According to hybrid DFT (HSE06), SrAu2Sn2 (010) (P2_1/m, No. 11) (4.6 Å thick) (remark: doubtful: it includes the strain energy of another functional's geometry) has a surface energy of 0.59 J/m2.
At the HISS level, the (001) surface of BaCuSi (P213) (9.8 Å film) (remark: doubtful: it includes the strain energy of another functional's geometry) shows a surface energy of 0.72 J/m2.
At the BEEF-vdW level, Ag2CuSbSe4 (100) (I-42m, No. 121) (11.5 Å thick) (remark: doubtful: it includes the strain energy of another functional's geometry) shows a surface energy of 0.40 J/m2.
According to BEEF-vdW, the (10-10) surface of Os2B3 (P63/mmc) (5.1 Å film) has a surface energy of 2.75 J/m2.
At the hybrid DFT (HSE06) level, Cu5GaAl2 (100) (I4/mmm, No. 139) (8.4 Å thick) (remark: doubtful: it includes the strain energy of another functional's geometry) shows a surface energy of 1.08 J/m2.
According to SevenNet-0 (machine-learned potential), Co2Pd2Ni3 (100) (Imm2, No. 44) (5.1 Å thick) has a surface energy of 1.97 J/m2.
At the CHGNet 0.3.0 (machine-learned potential) level, PtAg (110) (P4/nmm, No. 129) (3.9 Å thick) shows a surface energy of 0.88 J/m2.
According to r2SCAN+rVV10, the (001) surface of rock-salt TaC (Fm-3m) (11.1 Å film) (remark: doubtful: it includes the strain energy of another functional's geometry) has a surface energy of 2.01 J/m2. Experimentally, TaC (phase not stated) has a mean surface energy of 1.29 J/m² (1373 K).
At the vdW-DF3-opt2 level, NbV4Mn5 (101) (P4/mmm, No. 123) (11.3 Å thick) (remark: doubtful: it includes the strain energy of another functional's geometry) shows a surface energy of 3.57 J/m2.
According to DFT (PBEsol), Hf5Fe4Ga (110) (P4/mmm, No. 123) (8.8 Å thick) has a surface energy of 2.16 J/m2.
According to DFT (LDA), AgInSeTe (11-20) (R3m, No. 160) (6.7 Å thick) (remark: doubtful: it includes the strain energy of another functional's geometry) has a surface energy of 0.34 J/m2.
According to DFT (PBEsol), the (100) surface of FrNaH2 (P4/nmm) (4.5 Å film) has a surface energy of 0.21 J/m2.
According to MACE-MPA-0 (machine-learned potential), the (010) surface of Bi2InS4I (C2/m) (3.9 Å film) has a surface energy of 0.13 J/m2.
At the hybrid DFT (HSE06) level, the (100) surface of Sc4SiPS2 (I-4m2) (13.1 Å film) (remark: doubtful: it includes the strain energy of another functional's geometry) shows a surface energy of 0.74 J/m2.
According to vdW-DF3-opt1, the (001) surface of La3Ag3In (P-1) (14.6 Å film) (remark: doubtful: it includes the strain energy of another functional's geometry) has a surface energy of 0.90 J/m2.
According to PET-OMAD-S (machine-learned potential), the (100) surface of MgSO4 (I-4) (10.4 Å film) has a surface energy of 0.41 J/m2.
According to DFT (LDA), La2Cu2O5 (010) (Pbam, No. 55) (20.8 Å thick) (remark: doubtful: it includes the strain energy of another functional's geometry) has a surface energy of 0.82 J/m2.
At the DFT (r2SCAN) level, NiCu3Al (11-20) (R3m, No. 160) (5.2 Å thick) (remark: doubtful: it includes the strain energy of another functional's geometry) shows a surface energy of 1.65 J/m2.
At the optB88-vdW level, AuSnAs (100) (C2, No. 5) (13.3 Å thick) shows a surface energy of 0.53 J/m2.
According to DFT (r2SCAN), the (100) surface of HfCrN (P4/nmm) (9.3 Å film) (remark: doubtful) has a surface energy of 2.36 J/m2.
According to hybrid DFT (HSE06), ordered PbS0.5Se0.5 (101) (P4/nmm, No. 129) (12.3 Å thick) has a surface energy of 0.30 J/m2.
At the PET-OMat-S (machine-learned potential) level, the (101) surface of SrNi2Ge2 (I4/mmm) (15.3 Å film) shows a surface energy of 0.92 J/m2.
According to MS0, the (001) surface of MgSi2O5 (Cmcm) (19.2 Å film) (remark: doubtful: it includes the strain energy of another functional's geometry) has a surface energy of 0.88 J/m2.
According to r2SCAN+SOC, BaAg3Sb2 (100) (C2/m, No. 12) (7.9 Å thick) (remark: doubtful: it includes the strain energy of another functional's geometry) has a surface energy of 0.70 J/m2.